{"formula": "cubic GaP", "case": "yttrium on the gallium site (YGa), electrically neutral", "xc": "r²SCAN", "distance from Y to P (the 4 nearest P) [Å]": 2.64, "stretching force constant between Y and P (the 4 nearest P) [eV/Å²]": 7.9}